ordered Ga<sub>0.75</sub>Al<sub>0.25</sub>P<sub>0.75</sub>Sb<sub>0.25</sub> (space group #25) | PET-OMAD-S (machine-learned potential) | lowest zone-center optical phonon frequency (negative if imaginary): 59.73 cm^-1
HfO6RuSr2 (space group P4/mmm) | TPSS (remark: doubtful) | spin polarization P close to the Fermi level: -79.83 %
KCd<sub>4</sub>P<sub>3</sub> (space group #166), +3% biaxial strain in the (0001) plane | HSEsol | theoretical smallest direct gap: 0.190 eV
BaCuRuAs2 (space group I-4m2) | DFT (PBE) | volume per atom: 21.8 Å^3/atom
MgTa<sub>11</sub>Si<sub>8</sub> (space group #83) | PET-OMat-S (machine-learned potential) (remark: without LO-TO splitting) | maximum zone-center phonon frequency (no LO-TO splitting): 454 cm^-1
NbW<sub>4</sub> (space group #69), -3% uniaxial strain along [010] | PET-OMat-S (machine-learned potential) | volume per atom: 16.4 Å^3/atom
MnCoNiF<sub>6</sub> (space group #102) | PBE+U | lattice parameter a: 4.814 Å | unit-cell parameter c: 9.625 Å
GaB<sub>7</sub>N<sub>4</sub>P<sub>4</sub> (space group #25) | GFN1-xTB (tight binding) | volume per atom: 12.8 Å^3/atom